## Sr3CaS4 (space group Cmmm)
derived from AFQMC on cohesion (with the RPA's size correction) results
correlation part of the cohesive energy: 1.29 eV per atom

## ilmenite-type ZnGeO3
derived from AFQMC on cohesion (with the RPA's size correction) results
correlation part of the cohesive energy: 1.94 eV per atom

## LiCaSb (space group F-43m)
derived from AFQMC on cohesion (with the RPA's size correction) results
correlation part of the cohesive energy: 1.20 eV per atom

## LiAlO2 (space group I-42d)
derived from AFQMC on cohesion (with the RPA's size correction) results
correlation part of the cohesive energy: 1.63 eV per atom

## tetragonal rutile SnO2
derived from AFQMC on cohesion (with the RPA's size correction) results
correlation part of the cohesive energy: 2.20 eV per atom

## CaMg2(PO4)2 (space group P-3)
derived from AFQMC on cohesion (with the RPA's size correction) results
correlation part of the cohesive energy: 1.80 eV per atom

## LiSi2N3 (space group Cmc2_1)
derived from AFQMC on cohesion (with the RPA's size correction) results
correlation part of the cohesive energy: 2.05 eV per atom